DFT results

| Compound | Space group | System | Method | Result |
|---|---|---|---|---|
| In2TeO6 | #150 | - | r²SCAN+rVV10 | density 6.82 g/cm³; energy above competing phases -91 meV/atom; cohesive energy 4.42 eV/atom |
| LuNa3I6 | #163 | - | r²SCAN+rVV10 | magnetic moment 0.00 μB per atom |
| Pt2Mg2GeSi | #11 | - | DFT-LDA | computed band gap 0.00 eV |
| Pt3LuB | #99 | (001) slab | RPBE | adsorption energy of H by RPBE -0.04 eV; adsorption energy of CH3 by RPBE 0.91 eV; adsorption energy of H less that of CH3 by RPBE -0.95 eV |